| Crystal | Space group | Functional | Result |
|---|---|---|---|
| CH8N3O3P | P21 | r2SCAN+rVV10 | field gradient Vzz (C) 2.87 ×10²¹ V/m²; field gradient's asymmetry (C) 0.07; field gradient Vzz (P) 4.24 ×10²¹ V/m²; field gradient's asymmetry (P) 0.35 |
| Co1 In5 Y1 | #123 | r2SCAN | electrons per atom (filled shells, Y 4d) 2.4; band centre from the Fermi level (filled shells, Y 4d) -2.43 eV; electrons per atom (filled shells, Co 3d) 8.0; band centre from the Fermi level (filled shells, Co 3d) -1.35 eV; electrons per atom (filled shells, In 5s) 1.1; band centre from the Fermi level (filled shells, In 5s) -5.88 eV |